DFT results

crystal & space group & functional & N(E_F) [per eV per atom] \\
\hline
Zr2HfB6 & P6/mmm, No. 191 & DFT (r2SCAN) & 0.085 \\
Co4Mn3Sb & I4/mmm, No. 139 & DFT (r2SCAN) & 0.40 \\
In7Te & Fm-3m, No. 225 & DFT (r2SCAN) & 0.38 \\
Al2La & P6/mmm, No. 191 & DFT (r2SCAN) & 0.52 \\
In2Pt4Pd3 & C2/m, No. 12 & DFT (r2SCAN) & 0.51 \\
CuNi12Mn3 & P4/mmm, No. 123 & DFT (r2SCAN) & 0.63 \\
Ga6Zr5 & Cmmm, No. 65 & DFT (r2SCAN) & 0.51 \\
Ti2AsN & R3m, No. 160 & DFT (r2SCAN) & 0.16 \\
PaSi2 & P6/mmm, No. 191 & DFT (r2SCAN) & 0.93 \\
RhIrBi6 & P-1 & r2SCAN+rVV10 & 0.47 \\
Ga5NbTi6 & Immm, No. 71 & DFT (r2SCAN) & 0.66 \\
Fe3Rh4Zn & R-3m & DFT (r2SCAN) & 0.31 \\
Sn3Ag4MgBa2 & P-4m2, No. 115 & DFT (r2SCAN) & 0.40 \\
LaGeSb & Cmcm, No. 63 & r2SCAN+rVV10 & 0.29 \\
ZrI3 & P6_3/mcm, No. 193 & r2SCAN+rVV10 & 0.35 \\
Ir5CoV4 & P4/mmm, No. 123 & DFT (r2SCAN) & 0.97 \\